Simulation summary

Ga₂AlP₃ (Imm2), (100)-oriented surface, 7.7 Å slab by PBEsol => ionization energy 5.5 eV
ScAgO₂ (P6₃/mmc), Mg atom occupying an Ag lattice site (MgAg), Mg doping level: 25% by PBE => lattice constant a 3.239 Å, lattice constant c 12.38 Å, mean distance from the doped site to its 2 nearest neighbours 1.992 Å, change in volume per atom -0.363 %
Fe₂B (I4/mcm), C atom occupying a B lattice site (CB), C doping level: 12.5% by PBEsol => density of states within about 0.4 eV of the Fermi level 0.873 states/eV per atom, spin polarisation near the Fermi level -8.50 %, net spin moment of the cell 26.05 μB, largest spin moment on one atom 1.665 μB
Sn9Se16Cl2 (C2/m), close pair by MACE-MPA-0+D3(BJ) (machine-learned potential) => interaction energy of the pair (negative for attraction) 0.176 eV
GeSi₃C₃Sn (R3m), (112̄0)-oriented surface, 8.4 Å slab by PBEsol => electron affinity 4.5 eV
rock-salt AlP (Fm-3m) by GFN1-xTB (tight binding) => shear modulus (Hill average) 40.71 GPa, Young's modulus (Hill average) 105.8 GPa, elastic constant C11 167.0 GPa, elastic constant C12 48.74 GPa, elastic constant C44 31.58 GPa, Poisson's ratio (Hill average) 0.300
Sr₂ZnTeO₆ (Fm3̄m) by PBEsol (remark: doubtful) => mean electronic relative permittivity 4.391, long-wavelength refractive index (mean over directions) 2.096
W2Mo5 (C2/m), (001) surface, 5.2 Å film by PBE => work function 3.7 eV
Sr2FeO4, (001) film, about 12 Å thick (on the ordered crystal's own axes) by PBE => largest spin moment on one atom 2.795 μB
Mg₂ZnO₃ (P6̄m2) by r2SCAN => lattice constant a 3.475 Å, lattice constant c 12.71 Å
cubic spinel CdIn₂O₄, neutral H interstitial defect (Hᵢ), 28-atom supercell, referenced to the pure elements by PBE => defect formation energy 0.5 eV
Li₂NbBiO₆ (R3̄), (112̄0)-oriented surface, 7.9 Å slab by PBE => mean distance to the nearest neighbour 1.950 Å, distance between the film's outermost nuclei 7.237 Å, shortest distance between two atoms 1.775 Å
Ti₅Te₄ (I4/m), neutral vacant Ti site (VTi) (12-fold site), supercell size: 27 atoms, chemical potential limit: Te-rich by PBEsol => defect formation energy 0.7 eV
W₉Ge₆Si₁₁Sb (Cm) by PBE => density of states within about 0.4 eV of the Fermi level 0.212 states/eV per atom
defect chalcopyrite CdAl₂Te₄, Pb atom occupying an Al lattice site (PbAl) (site 2 of 2), 1 in every 10 substituted by PBE => substitution energy 1.2 eV
YSc₆InN₈ (Cmmm), neutral vacant Sc site (VSc) (site 2 of 2), simulation box of 32 atoms by PBE => mean outward shift of the defect site's first shell of neighbours 0.135 Å, largest shift of a host atom 0.147 Å